{"formula": "one Se atom on free-standing monolayer h-BN with a four-atom hole (one B and its three neighbours)", "xc": "HSE06-D3(BJ) on r2SCAN+rVV10 geometries", "remark": "r2SCAN+rVV10 missed the one such barrier measured; bonds of the sheet break open; partly strain, at r2SCAN+rVV10's lattice constant", "E(TS) − E(sheet) − E(free atom) for passage through the sheet [eV]": -3.57, "energy relative to an adatom on the pristine sheet, at the transition state for passing through [eV]": -3.09}
{"formula": "one Se atom on free-standing graphene with a four-atom hole (one C and its three neighbours)", "xc": "HSE06-D3(BJ) on r2SCAN+rVV10 geometries", "remark": "r2SCAN+rVV10 missed the one such barrier measured; bonds of the sheet break open; partly strain, at r2SCAN+rVV10's lattice constant", "E(TS) − E(sheet) − E(free atom) for passage through the sheet [eV]": -3.54}
{"formula": "one B atom on free-standing monolayer 1H-WS2 with one S vacancy in the upper face", "xc": "RPBE-D3(0) on r2SCAN+rVV10 geometries", "remark": "r2SCAN+rVV10 missed the one such barrier measured; bonds of the sheet break open; partly strain, at r2SCAN+rVV10's lattice constant", "E(TS) − E(sheet) − E(free atom) for passage through the sheet [eV]": -1.95, "energy relative to an adatom on the pristine sheet, at the transition state for passing through [eV]": 0.08}
{"formula": "one S atom on free-standing monolayer 1H-WSe2 with a double Se vacancy spanning both faces at minimum separation", "xc": "RPBE-D3(0) on r2SCAN+rVV10 geometries", "remark": "r2SCAN+rVV10 missed the one such barrier measured; bonds of the sheet break open; partly strain, at r2SCAN+rVV10's lattice constant", "E(TS) − E(sheet) − E(free atom) for passage through the sheet [eV]": -3.30, "energy relative to an adatom on the pristine sheet, at the transition state for passing through [eV]": -1.61}